Simulation summary

With DFT (LDA), we obtain for a Janus monolayer of SnS-type SnGeSe2 with the GeSe half above and the SnSe half below (diagonal polar distortion, relaxed lattice parameters) (remark: not checked against measurements) a relative energy (polar phase set to zero) of 7.84 meV per 4-atom cell.